DFT results

H solute at the Σ5(210)[001] STGB in bcc Mo, best interstitial site found, one segregated atom per 0.89 nm² of boundary plane | r2SCAN (remark: this method missed its lab check) | solute binding energy relative to an interstitial site in bulk Mo, negative if bound -0.89 eV